First-principles data

| compound | system | theory | remark | result |
|---|---|---|---|---|
| amorphous InGaZnO4 of low density (4.75 g/cm³) | O atom (bonded to 3 Ga and 1 Zn; 3.61 Å from the defect) at an O vacancy holding one H (charge +1; as H on metal; the missing O was bonded to 2 In and 1 Ga; nearest metals Ga at 1.8 Å, In at 2.3 Å, In at 2.4 Å, Ga at 3.3 Å and Zn at 3.4 Å) | LAK on r²SCAN geometries | such values missed their lab check; a learned potential made the glass | ¹⁷O quadrupolar coupling constant C_Q -1.71 MHz |
| amorphous In-Ga-Zn-O (In:Ga:Zn = 3:1:1) | O atom (bonded to 4 In; 3.57 Å from the defect) at an O vacancy holding one H (charge -1; as H on metal; the missing O was bonded to 3 In and 1 Ga; nearest metals Ga at 1.4 Å, In at 2.0 Å, In at 2.5 Å, In at 3.6 Å and Ga at 3.9 Å) | LAK on r²SCAN geometries | such values missed their lab check; a learned potential made the glass; metals trap two of the electrons, and in HSE06 such forms are almost never as stable as charge +1 | ¹⁷O quadrupolar coupling constant C_Q -2.14 MHz |
| amorphous indium-zinc oxide (1:3 In:Zn) | O atom (bonded to 2 In and 2 Zn at 2.06 to 2.20 Å), quenched, defect-free, sample ID 1 | r2SCAN | such values missed their lab check; a learned potential made the glass | ¹⁷O quadrupolar coupling constant C_Q -3.61 MHz; asymmetry parameter of the nuclear quadrupole interaction 0.73 |
| amorphous In-Ga-Zn oxide (In:Ga:Zn = 1:3:2) | O atom (bonded to 1 In, 1 Ga and 2 Zn; 2.63 Å from the defect) at interstitial H (charge -1; as H on metal; nearest metals Zn at 1.7 Å, Zn at 1.7 Å, Zn at 2.4 Å, Zn at 3.1 Å and In at 3.1 Å) | LAK on r²SCAN geometries | such values missed their lab check; a learned potential made the glass; usually not the lowest form at this charge | ¹⁷O quadrupolar coupling constant C_Q 1.49 MHz |
| amorphous In-Ga-Zn oxide (In:Ga:Zn = 4:1:1) | O atom (bonded to 2 In, 1 Ga and 1 Zn at 1.88 to 2.33 Å), defect-free, quenched sample 1 | r2SCAN | such values missed their lab check; a learned potential made the glass | ¹⁷O quadrupolar coupling constant C_Q 3.87 MHz; asymmetry parameter of the nuclear quadrupole interaction 0.14 |
| amorphous In-Ga-Zn oxide (In:Ga:Zn = 2:1:1) | O atom (neighbours Ga at 1.86 Å (which has 4 O), In at 2.18 Å (4 O), In at 2.19 Å (5 O), Zn at 2.22 Å (4 O); 2.68 Å from the defect) at an O vacancy holding one H (charge +1; as H on metal; the missing O was bonded to 2 Ga and 1 Zn; nearest metals Ga at 1.8 Å, Zn at 1.9 Å, Ga at 2.6 Å, Ga at 2.7 Å and Ga at 3.7 Å) | r2SCAN | such values missed their lab check; a learned potential made the glass | ¹⁷O quadrupolar coupling constant C_Q 3.46 MHz; asymmetry parameter of the nuclear quadrupole interaction 0.69 |
| amorphous In-Ga-Zn-O (In:Ga:Zn = 4:2:3) | O atom (bonded to 1 In and 3 Zn at 2.00 to 2.11 Å), quenched, defect-free, sample ID 4 | LAK on r²SCAN geometries | such values missed their lab check; a learned potential made the glass | ¹⁷O quadrupolar coupling constant C_Q -3.22 MHz |